second activated complex formed as HF splits the silicon–germanium bond of Si(GeH<sub>3</sub>)(OH)<sub>2</sub>-GeH<sub>3</sub> (a cluster mimicking SiGe) in aqueous solution, 6 further explicit waters, etchant at 1 mol/L, associative path; at this point: Si-Ge breaks
functional: ωB97M-V/SMD//B3LYP-D4
Si–Ge(leaving group) Wiberg bond index: 0.32
intrinsic atomic orbital partial charge on the central silicon atom: 1.49 e
IAO partial charge of the leaving germanium atom: -0.30 e

first transition state in the aqueous cleavage of the Si-Ge bond of SiH-Ge at a corner of a ten-atom cage cut from silicon and capped with H, as on a (111) face, with Si elsewhere (a cluster model of SiGe) by water, 3 further explicit waters, in pure water, associative path; at this point: Si-O forms and 2 H transfers
functional: ωB97M-V/SMD//B3LYP-D4
Si–Ge(leaving group) Wiberg bond index: 0.40
intrinsic atomic orbital partial charge on the central silicon atom: 0.53 e
IAO partial charge of the leaving germanium atom: -0.26 e
Si-O Wiberg bond order (forming bond): 0.50